compound	case	method	remark	core-level Ru 3d5/2 binding energy (from the Fermi level, calibrated to one measured line) [eV]	core-level Ru 3d5/2 binding-energy shift (relative to the substrate's own line) [eV]
Ru(0001) fully covered with fcc-site H	surface Ru atom (bonded to 2 H and 9 Ru; level with the adsorbate-free surface's top heavy atom) beside reacted Hf(OEt)4 (turned into C8H21HfO4 (with H from the slab, on Ru)), at a coverage of 0.63/nm²	RPBE ΔSCF on r²SCAN+rVV10 geometries	its lab check passed, but had no case like this; other products may be lower	279.78	-0.21